Crystal; Symmetry; System; Functional; Remark; Result
kesterite Cu2S4SnZn; -; biaxial ε_∥ = +1.2%, (001) plane; PET-OMat-S (machine-learned potential); -; "strain energy 1.371 meV/atom; average of the two in-plane principal stresses (tension taken as positive) 0.888 GPa"
LiRu2Si; Fm-3m, cubic; constrained to the LiCo2Si lattice; PBEsol; -; "⟨d_NN⟩ 2.340 Å; mean bond length between the Ru site and its 8 nearest neighbours 2.340 Å"
zinc blende BeS; -; -; PBEsol; without LO-TO splitting; highest-frequency Γ mode without LO–TO splitting 576 cm⁻¹
ordered Hf0.5Ti1.5P; I4mm, tetragonal; -; BLYP; -; theoretical E_g 0.0 eV
PtRh2; Cmcm, orthorhombic; -; PBEsol; -; volume per atom 14 Å³ per atom
Al2InN4Y; I-4, tetragonal; biaxial ε_∥ = +4.5%, (001) plane; HSE06; -; "theoretical lowest direct band-gap energy E_dir 2.966 eV; strain energy 15.92 meV/atom; average of the two in-plane principal stresses (tension taken as positive) 3.727 GPa"
ordered Si0.5Ge0.5; P3m1, trigonal; at a pressure of 3 GPa; HSE06; -; relative volume variation -3.219 %
GaIn3P2Sb2; R3m, rhombohedral; biaxial ε_∥ = +1.2%, (0001) plane; PBEsol; -; "density of states within about 0.2 eV of the Fermi energy 0.039 states/eV per atom; strain energy 2.829 meV/atom; average of the two in-plane principal stresses (tension taken as positive) 1.310 GPa"